Calculated properties

gaseous Cr(OAc)3⁻, quintet, anion of: tris(acetato)chromium by ωB97X-D3(BJ) -> min. Cr-O distance (centre to ligand) 2.033 Å, maximum Cr–O distance (central atom to ligand) 2.638 Å, minimum bond angle θ(O–Cr–O) 55 deg, maximum bond angle θ(O-Cr-O) 163 deg